Calculated properties

When Zn₂MoO₅ (#5) is calculated with GGA-PBEsol, the enthalpy of formation is -1.62 eV/atom.
We ran vdW-DF-C09 on Sn₂Si₂CGe₃ (#35) (remark: doubtful: it includes the strain energy of another functional's geometry) and found that its enthalpy of formation is 0.33 eV/atom.
When Cu5Zn2Al (I4/mmm) is calculated with r2SCAN+SOC, the enthalpy of formation is -0.15 eV/atom.
When Ta2Ag2C (R-3m) is calculated with LDA (remark: doubtful: it includes the strain energy of another functional's geometry), the enthalpy of formation is -0.18 eV/atom.
We ran LDA on CeAu2P2 (I4/mmm) (remark: doubtful: it includes the strain energy of another functional's geometry) and found that its enthalpy of formation is -0.54 eV/atom.
We ran PET-OMAD-S (machine-learned potential) on TaMoAsSb (#44) and found that its enthalpy of formation is -0.12 eV/atom.
We ran PBEsol+D3 on AuBr3 (P21/c) (remark: doubtful: it includes the strain energy of another functional's geometry) and found that its enthalpy of formation is -0.32 eV/atom. As measured, AuBr3 (P21/c) has a formation enthalpy of -53.26 kJ/mol, or -0.138 eV/atom (298 K).
We ran HSE on Tl₂CaPbBr₆ (#225) and found that its enthalpy of formation is -1.32 eV/atom.
We ran PET-OMAD-S (machine-learned potential) on Pb₄SnSe₃Te₂ (#107) and found that its enthalpy of formation is -0.43 eV/atom.
When MnFe₂Pt₂Co (#123) is calculated with revTPSS (remark: doubtful: it includes the strain energy of another functional's geometry), the enthalpy of formation is -0.19 eV/atom.
We ran r²SCAN on Cd₃SnSe₃Te (#38) and found that its enthalpy of formation is -0.51 eV/atom.
When RbLi₂YCl₆ (#148) is calculated with r²SCAN, the enthalpy of formation is -2.35 eV/atom.